DFT results

formula; system; functional; remark; ⁶⁷Zn NMR quadrupolar coupling parameter C_Q [MHz]; electric field gradient asymmetry parameter
amorphous InGaZnO₄; Zn atom (bonded to 4 O at 1.84 to 2.06 Å), defect-free, quenched sample 1; r2SCAN meta-GGA; "such values missed their lab check; a learned potential made the glass"; -27.5; 0.73